Calculated properties

## In2ZnCu in P63/mmc, no. 194, in the IrZnIn2 lattice
DFT-r2SCAN results
mean distance to the nearest neighbour: 2.708 Å
mean distance from the Cu site to its 11 nearest neighbours: 2.826 Å

## gallium monochloride in C2/m, no. 12, [100]–[010] shear strain: +3.6%
HSE06+D3 results
mean distance to the nearest neighbour: 2.407 Å
shortest distance from Cl to its first shell of neighbours: 2.407 Å
longest distance from Cl to its first shell of neighbours: 2.408 Å

## OsFrF6 in R-3m, no. 166, under biaxial strain of +2% in the (10-10) plane, other dimensions fixed
DFT-HSE06 results
mean distance to the nearest neighbour: 2.055 Å
shortest distance from F to its first shell of neighbours: 1.881 Å
longest distance from F to its first shell of neighbours: 1.881 Å

## Hf2TiSe6 in P-3m1, on the lattice of Hf2TiS6
r2SCAN+D3(BJ) results
mean distance to the nearest neighbour: 2.589 Å
mean distance from the Se site to its 3 nearest neighbours: 2.589 Å

## Nb2SbAu9 in P-3m1, no. 164
DFT-r2SCAN results
remark: doubtful: two programs disagree under PBEsol
mean distance to the nearest neighbour: 2.793 Å
lattice constant c: 6.750 Å

## Ge2Si3C3 in P3m1, +3% shear strain between [11-20] and [1-100]
DFT-r2SCAN results
mean distance to the nearest neighbour: 1.981 Å
shortest distance from Si to its first shell of neighbours: 1.892 Å
longest distance from Si to its first shell of neighbours: 2.333 Å

## Co2PtPdSi2 in P4mm, +2.25% uniaxial strain along [110], other dimensions held
DFT-r2SCAN results
mean distance to the nearest neighbour: 2.304 Å
shortest distance from Pd to its first shell of neighbours: 2.373 Å
longest distance from Pd to its first shell of neighbours: 3.019 Å

## Ga3Mg6Si2Ge in C2, no. 5, under biaxial strain of -2.4% in the (001) plane, other dimensions fixed
DFT-r2SCAN results
mean distance to the nearest neighbour: 2.539 Å
shortest distance from Mg to its first shell of neighbours: 2.630 Å
longest distance from Mg to its first shell of neighbours: 2.905 Å

## Al4In2P3Sb3 in P3m1, no. 156, under biaxial strain of -3% in the (11-20) plane, other dimensions fixed
DFT-r2SCAN results
mean distance to the nearest neighbour: 2.449 Å
shortest distance from Al to its first shell of neighbours: 2.316 Å
longest distance from Al to its first shell of neighbours: 2.601 Å

## B3 beryllium telluride, under biaxial strain of +2.4% in the (110) plane, other dimensions fixed
DFT-r2SCAN results
mean distance to the nearest neighbour: 2.479 Å
shortest distance from Te to its first shell of neighbours: 2.479 Å
longest distance from Te to its first shell of neighbours: 2.504 Å

## Sc3GaN4 in Pmmn, on the lattice of Sc3InN4
DFT-PBEsol results
mean distance to the nearest neighbour: 2.228 Å
mean distance from the Ga site to its 6 nearest neighbours: 2.216 Å

## TiOsTe in F-43m, on the lattice of TiFeTe
DFT-r2SCAN results
mean distance to the nearest neighbour: 2.531 Å
mean distance from the Os site to its 8 nearest neighbours: 2.531 Å

## ordered Sc0.75In0.25N in Pm-3m, no. 221, -3% [111] uniaxial strain, lateral dimensions fixed
DFT-r2SCAN results
mean distance to the nearest neighbour: 2.254 Å
shortest distance from N to its first shell of neighbours: 2.254 Å
longest distance from N to its first shell of neighbours: 2.254 Å

## In2Ir3CoZr2 in C222, no. 21, under biaxial strain of +3% in the (010) plane, other dimensions fixed
DFT-r2SCAN results
mean distance to the nearest neighbour: 2.841 Å
shortest distance from Ir to its first shell of neighbours: 2.831 Å
longest distance from Ir to its first shell of neighbours: 3.144 Å

## Y3Au2Si in P4/mmm, on the lattice of Y3Au2Ga
DFT-PBEsol results
mean distance to the nearest neighbour: 3.057 Å
mean distance from the Si site to its 8 nearest neighbours: 3.035 Å

## SnAgCuBaGe in C2, no. 5, in the BaAuAgSnGe lattice
DFT-PBEsol results
mean distance to the nearest neighbour: 2.823 Å
mean distance from the Cu site to its 4 nearest neighbours: 2.687 Å